First-principles data

At the r2SCAN ΔSCF level, C on O's site next to Mg on Al's site in α-Al2O3 (space group R-3c) (charge +1, atom: Mg with 5 O at 1.88 to 2.16 Å and 1 C at 2.13 Å, part of the defect) (remark: such values missed their lab check, which had only other elements; the frozen core may make Mg's shifts 10 to 20% too large) shows a core-level Mg 2p binding-energy shift (relative to Mg on Al's site at charge -1) of 1.04 eV, an initial-state part of the Mg 2p shift (relative to Mg on Al's site at charge -1) of 1.17 eV and a final-state (screening) part of the Mg 2p shift (relative to Mg on Al's site at charge -1) of -0.13 eV.